DFT results

| Formula | Symmetry | System | Theory | Remark | Result |
|---|---|---|---|---|---|
| CaLaCoPtO<sub>6</sub> | Pc | - | r2SCAN meta-GGA | - | net spin moment 0.00 Bohr magnetons per atom |
| Mg4Ni6Ge2AsO16 | R-3m | - | r2SCAN+U | the magnetic order is undecided | net spin moment 0.39 Bohr magnetons per atom |
| Zn<sub>4</sub>Al<sub>2</sub>Te<sub>5</sub> | I4<sub>1</sub>/amd | - | HSE06 hybrid DFT | - | computed direct band gap 0.36 eV; computed band gap with SOC 0.35 eV |
| ZnWMoN4 | R3m | temperature: 300 | Boltzmann equation in r2SCAN | - | average lattice thermal conductivity at room temperature (r2SCAN) 18.8 W m-1 K-1; minimum over directions of the lattice thermal conductivity κ<sub>l</sub> at room temperature from r2SCAN Boltzmann transport 5.16 W m-1 K-1; lattice thermal conductivity anisotropy ratio κ<sub>max</sub>/κ<sub>min</sub> at room temperature (BTE, r2SCAN) 4.98; mean relative phonon linewidth at room temperature (BTE, r2SCAN) 0.82 %; off-diagonal share of the lattice thermal conductivity at room temperature from r2SCAN Boltzmann transport 0.61 % |
| Ag2MgSnSe4 | Pc | temperature: 300, bands: hse06, carriers: holes, doping: 19 | phonons at Γ and the response to a field (r2SCAN) | - | AMSET input static dielectric constant ε<sub>0</sub> 9.4; effective PO phonon energy ħω_PO 23 meV |
| ZnGa<sub>2</sub>SnN<sub>4</sub> | Pc | - | r2SCAN meta-GGA | - | maximum directional lattice thermal conductivity at room temperature from the Boltzmann transport equation with r2SCAN 66.70 W m-1 K-1 |
| Sc<sub>17</sub>Ti<sub>18</sub>N<sub>36</sub> | I-4m2 | - | r2SCAN meta-GGA | - | calculated density 4.79 g/cm^3; cohesive energy of the solid 6.58 eV/atom; electronic density of states at the Fermi level N(E<sub>F</sub>) 0.28 per eV per atom |
| SrPt<sub>3</sub>Si | P4mm | - | r2SCAN meta-GGA | - | r2SCAN resistivity of a square wire of width 8 nm at room temperature 29.2 micro-ohm cm |